First-principles data

Task: estimate the HSE06 result for a vacant O site near the interface of (001)-oriented monoclinic HfO₂ on amorphous SiO₂ (in monoclinic HfO₂, 0.8 Å from interface 2, at a 2-Hf coordinated site) (remark: one site in one model; this method missed its lab check).
Answer: A_iso(177Hf) of the atom with the highest spin population, q = -1 68.1 MHz